First-principles data

monoclinic benzene (C6H6), at 1.5 GPa | HSE06+D3 | maximum distance from H to its first-shell neighbors: 1.082 Å
TiCoPtAl (F-43m) | PET-OMat-S (machine-learned potential) | formation energy from the elements: -0.8 eV/atom